Calculated properties

[BLYP] PdIn₂(100) surface in #140, 13.1 Å film (remark: doubtful: it includes the strain energy of another functional's geometry): surface energy γ = 0.40 J/m^2
[DFT-PBEsol] Ba₆IrPt(112̄0) surface in #148, 7.6 Å film: surface energy γ = 0.49 J/m^2